{"formula": "monoclinic Bi4ZnO9", "sg": "P2/c", "xc": "r2SCAN meta-GGA", "calculated minimum direct energy gap [eV]": 1.64}
{"formula": "tetragonal Ta4NbC4", "sg": "I4/m", "xc": "r2SCAN meta-GGA", "magnetization M [μ_B/atom]": 0.00}
{"formula": "ferrite (Fe)", "case": "start: r²SCAN", "xc": "G0W0 from r²SCAN", "Z(E_F) from r2SCAN-based G0W0": 0.64, "reduction in band dispersion at E_F by G₀W₀ corrections to r²SCAN [%]": 12, "G0W0 occupied bandwidth (r2SCAN starting point) [eV]": 9.04}
{"formula": "orthorhombic LaLuS3", "sg": "Pnma", "xc": "HSE06 hybrid DFT", "calculated band gap [eV]": 3.38}
{"formula": "cubic CsNbN2", "sg": "Fd-3m", "xc": "G0W0 with spin-orbit coupling", "calculated band gap [eV]": 2.67}
{"formula": "kotulskite (PdTe)", "case": "(20-21)-oriented surface", "xc": "r2SCAN meta-GGA", "WF [eV]": 4.90}
{"formula": "triclinic KNa2BaFeTi3Si4O18", "sg": "P1", "xc": "r²SCAN+U, with HSE06's ε∞", "static dielectric constant": 10.2}
{"formula": "orthorhombic Mn3B", "sg": "Cmcm", "xc": "r2SCAN meta-GGA", "flat-surface solar absorptance [%]": 42, "T_vis (daylight, 10 nm thick film) [%]": 17, "−ε_1/ε_2 at 300 nm": 0.163, "optical reflectivity at a wavelength of 300 nm [%]": 48}
{"formula": "tetragonal CuGa2O4", "sg": "I41/amd", "xc": "r²SCAN+U", "average volume per atom [Å³ per atom]": 10.2}
{"formula": "trigonal K2ZrV2O8", "sg": "P-3m1", "case": "without spin polarization", "xc": "r²SCAN+U", "mass density [g/cm3]": 2.72}
{"formula": "K2AuBi", "sg": "Cmcm", "xc": "r²SCAN+rVV10", "E_f [eV atom⁻¹]": -0.49}
{"formula": "YbMg2Bi2", "sg": "P-3m1", "xc": "r2SCAN meta-GGA", "E_f [eV atom⁻¹]": -0.65}